DFT results

LAK + Boltzmann transport with a constant mean free path run on CoSi₂Y (space group #63), geometry optimized at the r²SCAN level, axis convention c < a < b (remark: not checked against measurements) finished: transverse orbital magnetoresistance ratio averaged over three axes for field times mean free path of 100 T nm = 1.3 %, transverse orbital magnetoresistance ratio averaged over three axes for field times mean free path of 1000 T nm = 36 %, orbital magnetoresistance with field parallel to current (average of three axes, B times mean free path = 100 T nm) = 0.62 %, orbital magnetoresistance with field parallel to current (average of three axes, B times mean free path = 1000 T nm) = 15 %
HSE06 + Boltzmann transport with a constant mean free path run on Cd₂Rb₅Tl₁₁ (space group #38), relaxed using the r2SCAN functional, a the shortest axis and b the longest (remark: not checked against measurements; it may really have a gap in this method) finished: transverse orbital magnetoresistance ratio averaged over three axes for field times mean free path of 100 T nm = 5.5 %, transverse orbital magnetoresistance ratio averaged over three axes for field times mean free path of 1000 T nm = 120 %, orbital magnetoresistance with field parallel to current (average of three axes, B times mean free path = 100 T nm) = 4.0 %, orbital magnetoresistance with field parallel to current (average of three axes, B times mean free path = 1000 T nm) = 37 %
LAK + Boltzmann transport with a constant mean free path run on MnP-type zirconium monotelluride, structure optimized with r2SCAN, axes chosen so that a > c > b (remark: not checked against measurements) finished: transverse orbital magnetoresistance ratio averaged over three axes for field times mean free path of 100 T nm = 2.1 %, transverse orbital magnetoresistance ratio averaged over three axes for field times mean free path of 1000 T nm = 88 %, orbital magnetoresistance with field parallel to current (average of three axes, B times mean free path = 100 T nm) = 1.0 %, orbital magnetoresistance with field parallel to current (average of three axes, B times mean free path = 1000 T nm) = 25 %
PBEsol + Boltzmann transport with a constant mean free path run on Cu₄KSe₃ (space group #123), at the r2SCAN equilibrium geometry (remark: not checked against measurements) finished: transverse orbital magnetoresistance ratio averaged over three axes for field times mean free path of 100 T nm = 1.1 %, transverse orbital magnetoresistance ratio averaged over three axes for field times mean free path of 1000 T nm = 49 %, orbital magnetoresistance with field parallel to current (average of three axes, B times mean free path = 100 T nm) = 0.39 %, orbital magnetoresistance with field parallel to current (average of three axes, B times mean free path = 1000 T nm) = 6.5 %
r2SCAN + Boltzmann transport with a constant mean free path run on LaP₂Ru₂ (space group #139), at the r2SCAN equilibrium geometry (remark: not checked against measurements) finished: transverse orbital magnetoresistance ratio averaged over three axes for field times mean free path of 100 T nm = 0.38 %, transverse orbital magnetoresistance ratio averaged over three axes for field times mean free path of 1000 T nm = 16 %, orbital magnetoresistance with field parallel to current (average of three axes, B times mean free path = 100 T nm) = 0.18 %, orbital magnetoresistance with field parallel to current (average of three axes, B times mean free path = 1000 T nm) = 8.3 %
PBEsol + Boltzmann transport with a constant mean free path run on A15 IrNb₃, at the r2SCAN equilibrium geometry (remark: not checked against measurements) finished: transverse orbital magnetoresistance ratio averaged over three axes for field times mean free path of 100 T nm = 2.2 %, transverse orbital magnetoresistance ratio averaged over three axes for field times mean free path of 1000 T nm = 40 %, orbital magnetoresistance with field parallel to current (average of three axes, B times mean free path = 100 T nm) = 1.2 %, orbital magnetoresistance with field parallel to current (average of three axes, B times mean free path = 1000 T nm) = 11 %
r2SCAN + Boltzmann transport with a constant mean free path run on Al₂Au₃Sr (space group #62), structure optimized with r2SCAN, axes chosen so that a > c > b (remark: not checked against measurements) finished: transverse orbital magnetoresistance ratio averaged over three axes for field times mean free path of 100 T nm = 5.8 %, transverse orbital magnetoresistance ratio averaged over three axes for field times mean free path of 1000 T nm = 100 %, orbital magnetoresistance with field parallel to current (average of three axes, B times mean free path = 100 T nm) = 3.0 %, orbital magnetoresistance with field parallel to current (average of three axes, B times mean free path = 1000 T nm) = 45 %
r2SCAN + Boltzmann transport with a constant mean free path run on α-AlB₄Lu, geometry optimized at the r²SCAN level, axis convention c < a < b (remark: not checked against measurements) finished: transverse orbital magnetoresistance ratio averaged over three axes for field times mean free path of 100 T nm = 4.2 %, transverse orbital magnetoresistance ratio averaged over three axes for field times mean free path of 1000 T nm = 67 %, orbital magnetoresistance with field parallel to current (average of three axes, B times mean free path = 100 T nm) = 2.1 %, orbital magnetoresistance with field parallel to current (average of three axes, B times mean free path = 1000 T nm) = 23 %
r2SCAN + Boltzmann transport with a constant mean free path run on CaPdSi (space group #14), relaxed using the r2SCAN functional, b the shortest axis and c the longest (remark: not checked against measurements) finished: transverse orbital magnetoresistance ratio averaged over three axes for field times mean free path of 100 T nm = 1.9 %, transverse orbital magnetoresistance ratio averaged over three axes for field times mean free path of 1000 T nm = 50 %, orbital magnetoresistance with field parallel to current (average of three axes, B times mean free path = 100 T nm) = 0.91 %, orbital magnetoresistance with field parallel to current (average of three axes, B times mean free path = 1000 T nm) = 20 %
PBEsol + Boltzmann transport with a constant mean free path run on BaGeMg (space group #129), at the r2SCAN equilibrium geometry (remark: not checked against measurements) finished: transverse orbital magnetoresistance ratio averaged over three axes for field times mean free path of 100 T nm = 3.3 %, transverse orbital magnetoresistance ratio averaged over three axes for field times mean free path of 1000 T nm = 91 %, orbital magnetoresistance with field parallel to current (average of three axes, B times mean free path = 100 T nm) = 1.1 %, orbital magnetoresistance with field parallel to current (average of three axes, B times mean free path = 1000 T nm) = 13 %
r2SCAN + Boltzmann transport with a constant mean free path run on Hf₅In₄Rh₂ (space group #55), geometry optimized at the r²SCAN level, axis convention c < a < b (remark: not checked against measurements) finished: transverse orbital magnetoresistance ratio averaged over three axes for field times mean free path of 100 T nm = 5.0 %, transverse orbital magnetoresistance ratio averaged over three axes for field times mean free path of 1000 T nm = 120 %, orbital magnetoresistance with field parallel to current (average of three axes, B times mean free path = 100 T nm) = 1.7 %, orbital magnetoresistance with field parallel to current (average of three axes, B times mean free path = 1000 T nm) = 20 %
PBEsol + Boltzmann transport with a constant mean free path run on cubic zirconium trialuminide, at the r2SCAN equilibrium geometry (remark: not checked against measurements) finished: transverse orbital magnetoresistance ratio averaged over three axes for field times mean free path of 100 T nm = 1.0 %, transverse orbital magnetoresistance ratio averaged over three axes for field times mean free path of 1000 T nm = 32 %, orbital magnetoresistance with field parallel to current (average of three axes, B times mean free path = 100 T nm) = 0.59 %, orbital magnetoresistance with field parallel to current (average of three axes, B times mean free path = 1000 T nm) = 13 %
r2SCAN+SOC + Boltzmann transport with a constant mean free path run on HfSn (space group #198), at the r2SCAN equilibrium geometry (remark: not checked against measurements; the lattice has imaginary phonons at 295 K in one or more functionals) finished: transverse orbital magnetoresistance ratio averaged over three axes for field times mean free path of 100 T nm = 1.1 %, transverse orbital magnetoresistance ratio averaged over three axes for field times mean free path of 1000 T nm = 41 %, orbital magnetoresistance with field parallel to current (average of three axes, B times mean free path = 100 T nm) = 0.50 %, orbital magnetoresistance with field parallel to current (average of three axes, B times mean free path = 1000 T nm) = 15 %
LAK + Boltzmann transport with a constant mean free path run on CaNi₂Si₂ (space group #139), at the r2SCAN equilibrium geometry (remark: not checked against measurements) finished: transverse orbital magnetoresistance ratio averaged over three axes for field times mean free path of 100 T nm = 1.2 %, transverse orbital magnetoresistance ratio averaged over three axes for field times mean free path of 1000 T nm = 31 %, orbital magnetoresistance with field parallel to current (average of three axes, B times mean free path = 100 T nm) = 0.61 %, orbital magnetoresistance with field parallel to current (average of three axes, B times mean free path = 1000 T nm) = 16 %
r2SCAN+SOC + Boltzmann transport with a constant mean free path run on CaP₂Ru₂ (space group #139), at the r2SCAN equilibrium geometry (remark: not checked against measurements) finished: transverse orbital magnetoresistance ratio averaged over three axes for field times mean free path of 100 T nm = 0.35 %, transverse orbital magnetoresistance ratio averaged over three axes for field times mean free path of 1000 T nm = 14 %, orbital magnetoresistance with field parallel to current (average of three axes, B times mean free path = 100 T nm) = 0.13 %, orbital magnetoresistance with field parallel to current (average of three axes, B times mean free path = 1000 T nm) = 5.6 %
LAK + Boltzmann transport with a constant mean free path run on MoPt₂ (space group #71), relaxed using the r2SCAN functional, a the shortest axis and c the longest (remark: not checked against measurements; the lattice has imaginary phonons at 295 K in one or more functionals) finished: transverse orbital magnetoresistance ratio averaged over three axes for field times mean free path of 100 T nm = 0.76 %, transverse orbital magnetoresistance ratio averaged over three axes for field times mean free path of 1000 T nm = 25 %, orbital magnetoresistance with field parallel to current (average of three axes, B times mean free path = 100 T nm) = 0.36 %, orbital magnetoresistance with field parallel to current (average of three axes, B times mean free path = 1000 T nm) = 13 %
HSE06 + Boltzmann transport with a constant mean free path run on RbBi2 (space group Fd-3m), r2SCAN structure (remark: not checked against measurements; without dispersion, so weakly bound layers or chains may lie too far apart) finished: transverse orbital magnetoresistance ratio averaged over three axes for field times mean free path of 100 T nm = 3.6 %, transverse orbital magnetoresistance ratio averaged over three axes for field times mean free path of 1000 T nm = 80 %, orbital magnetoresistance with field parallel to current (average of three axes, B times mean free path = 100 T nm) = 2.4 %, orbital magnetoresistance with field parallel to current (average of three axes, B times mean free path = 1000 T nm) = 46 %
HSE06 + Boltzmann transport with a constant mean free path run on zirconium silicon telluride (space group #129), at the r2SCAN equilibrium geometry (remark: not checked against measurements; without dispersion, so weakly bound layers or chains may lie too far apart) finished: transverse orbital magnetoresistance ratio averaged over three axes for field times mean free path of 100 T nm = 3.4 %, transverse orbital magnetoresistance ratio averaged over three axes for field times mean free path of 1000 T nm = 110 %, orbital magnetoresistance with field parallel to current (average of three axes, B times mean free path = 100 T nm) = 2.8 %, orbital magnetoresistance with field parallel to current (average of three axes, B times mean free path = 1000 T nm) = 58 %
r2SCAN+SOC + Boltzmann transport with a constant mean free path run on B2 RhSc (space group #221), at the r2SCAN equilibrium geometry (remark: not checked against measurements) finished: transverse orbital magnetoresistance ratio averaged over three axes for field times mean free path of 100 T nm = 2.7 %, transverse orbital magnetoresistance ratio averaged over three axes for field times mean free path of 1000 T nm = 62 %, orbital magnetoresistance with field parallel to current (average of three axes, B times mean free path = 100 T nm) = 0.29 %, orbital magnetoresistance with field parallel to current (average of three axes, B times mean free path = 1000 T nm) = 3.1 %
PBEsol + Boltzmann transport with a constant mean free path run on Heusler Ga₂IrLi, at the r2SCAN equilibrium geometry (remark: not checked against measurements) finished: transverse orbital magnetoresistance ratio averaged over three axes for field times mean free path of 100 T nm = 0.38 %, transverse orbital magnetoresistance ratio averaged over three axes for field times mean free path of 1000 T nm = 16 %, orbital magnetoresistance with field parallel to current (average of three axes, B times mean free path = 100 T nm) = 0.30 %, orbital magnetoresistance with field parallel to current (average of three axes, B times mean free path = 1000 T nm) = 11 %
HSE06 + Boltzmann transport with a constant mean free path run on silver(II) oxide (space group #131), at the r2SCAN equilibrium geometry (remark: not checked against measurements) finished: transverse orbital magnetoresistance ratio averaged over three axes for field times mean free path of 100 T nm = 0.61 %, transverse orbital magnetoresistance ratio averaged over three axes for field times mean free path of 1000 T nm = 20 %, orbital magnetoresistance with field parallel to current (average of three axes, B times mean free path = 100 T nm) = 0.20 %, orbital magnetoresistance with field parallel to current (average of three axes, B times mean free path = 1000 T nm) = 6.8 %
r2SCAN + Boltzmann transport with a constant mean free path run on GeLaRu (space group #129), at the r2SCAN equilibrium geometry (remark: not checked against measurements) finished: transverse orbital magnetoresistance ratio averaged over three axes for field times mean free path of 100 T nm = 0.88 %, transverse orbital magnetoresistance ratio averaged over three axes for field times mean free path of 1000 T nm = 27 %, orbital magnetoresistance with field parallel to current (average of three axes, B times mean free path = 100 T nm) = 0.71 %, orbital magnetoresistance with field parallel to current (average of three axes, B times mean free path = 1000 T nm) = 15 %
LAK + Boltzmann transport with a constant mean free path run on Pd₂Si₃Y₃ (space group #63), relaxed using the r2SCAN functional, a the shortest axis and c the longest (remark: not checked against measurements) finished: transverse orbital magnetoresistance ratio averaged over three axes for field times mean free path of 100 T nm = 1.5 %, transverse orbital magnetoresistance ratio averaged over three axes for field times mean free path of 1000 T nm = 34 %, orbital magnetoresistance with field parallel to current (average of three axes, B times mean free path = 100 T nm) = 0.62 %, orbital magnetoresistance with field parallel to current (average of three axes, B times mean free path = 1000 T nm) = 11 %
PBEsol + Boltzmann transport with a constant mean free path run on YReB4 (space group Pbam), r2SCAN structure, axes c < a < b (remark: not checked against measurements) finished: transverse orbital magnetoresistance ratio averaged over three axes for field times mean free path of 100 T nm = 2.8 %, transverse orbital magnetoresistance ratio averaged over three axes for field times mean free path of 1000 T nm = 63 %, orbital magnetoresistance with field parallel to current (average of three axes, B times mean free path = 100 T nm) = 1.1 %, orbital magnetoresistance with field parallel to current (average of three axes, B times mean free path = 1000 T nm) = 19 %